Computed values

According to PBEsol ΔSCF on r2SCAN+rVV10 geometries, a surface Hf atom (bonded to 6 O, and to N of the adsorbate; 1.8 Å below the adsorbate-free surface's top heavy atom; one of 2 alike) beside the adsorbed product of the step O-Hf(NMe2)3* + O → O-Hf(NMe2)2(NMeCH2)* + OH (earlier: Hf(NMe2)4 binds at O-H and loses NMe2 as HNMe2) on hydroxylated monoclinic HfO$_{2}$ ($\bar{1}$11) facet with 2.3 terminal OH and 2.3 μ-OH groups per nm² (coverage 0.76 per nm²) (remark: its lab check passed, but had no case like this; its calibration, in a metal, may not carry over; the product may have lower forms; less sure for a transition metal in a compound) has a binding energy E$_{b}$ of the hafnium 4f7/2 level with respect to the vacuum level of the surface without adsorbates (calibrated to one measured line) of 20.86 eV.